First-principles data

r2SCAN shifted to the HSE06 gap predicts that NaBa3Ir2O9 (space group P63/mmc) has a RI at 589 nm of 2.21. r2SCAN shifted to the HSE06 gap predicts that Sr2MgRhO5 (space group Cmc21) has a RI at 589 nm of 1.61.